| compound | case | theory | remark | ¹⁷O quadrupole coupling C_Q (eQV_zz/h) [MHz] |
|---|---|---|---|---|
| amorphous In-Ga-Zn-O (In:Ga:Zn = 1:3:2) | O atom (bonded to 2 Ga and 2 Zn at 1.90 to 2.14 Å), quenched structure 1, no defects | LAK on r2SCAN geometries | such values missed their lab check; a learned potential made the glass | -2.89 |
| amorphous In-Ga-Zn-O (In:Ga:Zn = 1:2:1) | O atom (bonded to 3 Ga; 3.54 Å from the defect) at an O vacancy holding one H (charge -1; as H on metal; the missing O was bonded to 2 In and 1 Ga; nearest metals Ga at 1.6 Å, In at 1.9 Å, In at 2.3 Å, In at 3.2 Å and Zn at 3.3 Å) | HSE06 on r2SCAN geometries | such values missed their lab check; a learned potential made the glass; metals trap two of the electrons, and in HSE06 such forms are almost never as stable as charge +1 | 5.80 |